Computed values

LAK run on Sb2SeS2, sheet finished: CBM depth below vacuum = 4.1 eV
DFT-r2SCAN run on HfSn2S6, sheet finished: CBM depth below vacuum = 5.6 eV
HSEsol run on ordered ZrS1.5Se0.5, sheet finished: CBM depth below vacuum = 5.2 eV
DFT (LDA) run on ordered PbS0.5Se0.5, sheet, in-plane εxx = εyy = -1.6% (remark: doubtful) finished: CBM depth below vacuum = 3.1 eV
DFT-r2SCAN run on PuCl3, sheet finished: CBM depth below vacuum = 5.5 eV
rev-vdW-DF2 run on GeBiSbSe4, sheet finished: CBM depth below vacuum = 5.0 eV
DFT-PBEsol run on PbFI, sheet, uniaxial strain of -1% in the sheet plane, transverse to the shortest primitive vector finished: CBM depth below vacuum = 4.2 eV
DFT-PBEsol run on TiSn2Se6, sheet, +4% biaxial strain in its plane finished: CBM depth below vacuum = 5.8 eV